At the RPBE against the same mixture relaxed again level, Ta3In2C2 [P-3m1] (compare: mixture) shows a RPBE formation energy with respect to the mixture of competing phases of 75 meV/atom.
At the r²SCAN level, Ta4Zr3Sc4C8 [C2/m] shows a ΔE_f of -0.7 eV atom⁻¹.
At the r²SCAN+rVV10 level, K2SbAsF10 [P-1] shows a single-particle level of the hole polaron measured from the VBM of 3.26 eV and a self-trapping energy E_ST of a hole of 1.50 eV.
According to r²SCAN, a neutral C vacancy in Ta3VC4 [R-3m] has a neutral vacancy formation energy E_f for the highest-electronegativity element of 0.00 eV and a change in net magnetic moment per vacancy of 0.34 μB.
At the HSEsol level, orthorhombic GaScSr2O5 shows a calculated E_g of 4.5 eV.
At the r²SCAN+rVV10 level, Bi2Si3S9 (0001) [P63/m] shows an IP of 5.5 eV.
According to r²SCAN+U+rVV10, tetragonal FeBiO3 (100) has a surface energy γ of 1.2 J m⁻².
At the HSE level, In3Rh6AsS4 [P2] shows a total magnetic moment per atom of 0.0 Bohr magnetons per atom.
At the r²SCAN level, Cu3Ba2O6 [P4212] (remark: the magnetic order is undecided) shows a maximum local magnetic moment of 0.55 μB, a J_s of 0.07 T and an energy advantage of parallel spin alignment over the best alternative arrangement of 0.0 meV per magnetic atom.
At the the study of a defect (r²SCAN, against HSE06's band edges) level, a Cl interstitial in BiLa3O7 [Cmcm] shows a ΔE_f of the defect at midgap under optimal growth conditions for its formation of 3.84 eV and a chlorine interstitial defect formation energy relative to the pure element, with the Fermi level at midgap of 1.97 eV.
According to GW (G0W0 from r²SCAN), SrTl2Te2 [R-3m] (start: r²SCAN) has a calculated E_g of 1.9 eV.
At the HSE06+D3 level, ordered In0.25Ga0.75As [P-43m] shows an average volume per atom of 23 Å3/atom.